Simulation summary

1. (1-10)-oriented triclinic SnCu2BaSeS3 surface [P1], Cu-terminated, with 2 S beneath, from the bulk band edges: r2SCAN+rVV10 electron affinity 4.15 eV
2. (100)-oriented monoclinic Cu3V2O11 surface [C2/m], O-terminated, with 2 O and O beneath, from the bulk band edges: HSE electron affinity 7.00 eV
3. (0001)-oriented 3R-molybdenum(IV) sulfide surface, S-terminated, with Mo beneath, from the bulk band edges: r2SCAN+rVV10 electron affinity 4.34 eV [measured: MoS2 (P63/mmc): electron affinity = 4 eV]
4. (001)-oriented orthorhombic AlGaZnO4 surface [Imma], terminated by a half layer of Zn, with 2 O beneath, from the bulk band edges: r²SCAN electron affinity 2.69 eV
5. GaP (gallium(III) phosphide), (100) face, terminated by a half layer of Ga, with P beneath, from the bulk band edges: r²SCAN electron affinity 3.22 eV [measured: electron affinity = 3.4 eV ((100) face, cleaned and annealed surface, UV photoemission)]
6. (101)-oriented tetragonal ordered In0.5Ga0.5N surface [I-42d], terminated by a half layer of N, with In beneath, from the bulk band edges: HSE electron affinity 3.44 eV
7. La3FeAlS7 [P63], (10-10) surface, ending in half a plane of Fe over S, from the bulk band edges: r²SCAN electron affinity 3.90 eV
8. (021)-oriented orthorhombic CdDyCsTe3 surface [Cmcm], terminated by a half layer of Dy, with Te beneath, from the bulk band edges: HSE (remark: 4f levels left out) electron affinity 2.05 eV
9. Cs2LiVO4 [Cmc21], (041) surface, ending in Cs over O, CsLi, 2 O, Li and V, from the bulk band edges: r²SCAN electron affinity -0.03 eV
10. rhombohedral MgHfO3 (magnesium hafnate) [R-3], (0001) face, Mg-terminated, with 3 O beneath, from the bulk band edges: r²SCAN electron affinity 0.40 eV
11. (110)-oriented orthorhombic Al2BiLaO6 surface [Imm2], terminated by Bi0.5O1.5 (out of BiO2), with Al beneath, from the bulk band edges: HSE electron affinity 2.66 eV
12. (110)-oriented tetragonal AlInCu2Te4 surface [I-4], CuInTe2-terminated, with Te beneath, from the bulk band edges: HSE electron affinity 3.71 eV
13. C18H10Cl8CuF4N2S2 [P-1], (001) surface, ending in H over H (out of CH), C (out of CuC2), C (out of CH), N, C, C (out of CCl) and H, from the bulk band edges: r2SCAN+rVV10 electron affinity 4.26 eV
14. (100)-oriented monoclinic As2TeSe2 surface [C2/m], Te-terminated, with As beneath, from the bulk band edges: r2SCAN+rVV10 electron affinity 4.27 eV
15. (10-11)-oriented trigonal MgCaBaF6 surface [P-31c], terminated by F (out of BaF2), with Mg and F beneath, from the bulk band edges: r²SCAN electron affinity 1.35 eV
16. (0001)-oriented 4H-tin(IV) selenide surface, Se-terminated, with Sn beneath, from the bulk band edges: HSE electron affinity 5.33 eV [measured: SnSe2 (P-3m1): electron affinity = 5.18 eV (n-type)]
17. (011)-oriented orthorhombic NbSr2Li3N4 surface [Pnnm], Li-terminated, with Li and N beneath, from the bulk band edges: r²SCAN electron affinity 0.48 eV
18. (001)-oriented tetragonal SnMg2SiP4 surface [I-4], terminated by a half layer of P, with MgSi beneath, from the bulk band edges: r²SCAN electron affinity 4.00 eV
19. (11-20)-oriented hexagonal SnCuY3S7 surface [P63], terminated by a half layer of Cu2Sn2S2, with YS2 beneath, from the bulk band edges: HSE electron affinity 3.92 eV
20. (001)-oriented monoclinic Pb2NaIO6 surface [P21/c], Pb-terminated, with O beneath, from the bulk band edges: r²SCAN electron affinity 2.36 eV
21. (10-1)-oriented triclinic magnesium pyroborate surface, O-terminated, with Mg beneath, from the bulk band edges: HSE electron affinity 0.28 eV
22. (110)-oriented orthorhombic NbGd3O7 surface [C2221], O-terminated, with O, O and O beneath, from the bulk band edges: HSE electron affinity 3.15 eV
23. LiNbO3-type ZnGeO3 [R3c], (11-20) surface, ending in O over O and O, from the bulk band edges: HSE electron affinity 5.47 eV
24. (512)-oriented monoclinic Ba6Te2Se3S surface [C2/m], terminated by Ba2TeSe (out of Ba6Te2Se3S), with Ba4TeSe2S (out of Ba6Te2Se3S) and Ba6Te2Se3S beneath, from the bulk band edges: HSE electron affinity 2.41 eV
25. Sn2IF3 [Cmcm], (010) surface, ending in half a plane of I over 2 Sn, from the bulk band edges: HSE electron affinity 3.09 eV
26. C9H6CoN6O2 [C2/m], (100) surface, ending in N over N, from the bulk band edges: HSE electron affinity 3.14 eV
27. (11-20)-oriented wurtzite gallium antimonide surface, GaSb-terminated, with GaSb beneath, from the bulk band edges: HSE electron affinity 3.86 eV [measured: GaSb (F-43m): electron affinity = 4.06 eV (approximate value)]
28. SrY2RhO6 [P21/c], (001) surface, ending in YO over YO, from the bulk band edges: HSE electron affinity 3.65 eV
29. (11-2)-oriented monoclinic Al2GaCu3Se6 surface [C2], terminated by 3 Cu, with 3 Se, 3 Cu, 3 Se and Ga2Al beneath, from the bulk band edges: r²SCAN electron affinity 3.97 eV
30. C10H4O4Pb [P-1], (101) surface, ending in O over O and C, from the bulk band edges: r2SCAN+rVV10 electron affinity 3.83 eV
31. (110)-oriented monoclinic ordered Mg0.25Zn0.75F2 surface [Cm], F-terminated, with F and Mg beneath, from the bulk band edges: r²SCAN electron affinity 3.39 eV
32. (110)-oriented alpha-zinc metaphosphate surface, O-terminated, with P beneath, from the bulk band edges: r²SCAN electron affinity 4.77 eV